DFT results

## L12 Pd3Fe (space group Pm-3m), (111) surface, 8.8 Å film
revPBE results
remark: doubtful: it includes the strain energy of another functional's geometry
surface energy: 1.31 J/m2

## HfZr2N3 (space group P-3m1), (10-10) surface, 8.4 Å film
vdW-DF2 results
remark: doubtful: it includes the strain energy of another functional's geometry
surface energy: 2.22 J/m2

## 1T'-tantalum ditelluride (010) (space group C2/m, #12), 5.4 Å slab
PET-OMat-S (machine-learned potential) results
surface energy: 0.48 J/m2

## CoNiAs₂ (112̄0) (space group P3̄m1, #164), 5.4 Å slab
DFT-r2SCAN results
surface energy: 1.32 J/m2

## ordered Ga₀.₄In₀.₆As (112̄0) (space group R3m, #160), 6.3 Å slab
DFT-PBEsol results
surface energy: 0.59 J/m2

## CsCd4P3 (space group R-3m), (11-20) surface, 6.5 Å film
DFT-PBEsol results
surface energy: 0.49 J/m2

## B₃N₂As (100) (space group C2/m, #12), 5.4 Å slab
DFT-PBE results
surface energy: 0.11 J/m2

## beta-cobalt aluminide (110), 18.1 Å slab
PET-OMat-S (machine-learned potential) results
surface energy: 2.08 J/m2

## alpha-quartz silica (0001) (space group P3₂21, #154), 7.4 Å slab
DFT (LDA) results
remark: doubtful: it includes the strain energy of another functional's geometry
surface energy: 2.60 J/m2
measured: SiO2 (quartz, P3121): mean surface energy = 0.78 J/m² (powder)

## monoclinic InGaO₃ (100), 19.4 Å slab
SevenNet-0 (machine-learned potential) results
surface energy: 0.37 J/m2

## CdMnTe₂ (112̄0) (space group P3̄m1, #164), 4.2 Å slab
DFT-PBE results
surface energy: 0.05 J/m2

## D022 VNi₃ (100) (space group I4/mmm, #139), 7.1 Å slab
DFT-r2SCAN results
surface energy: 2.98 J/m2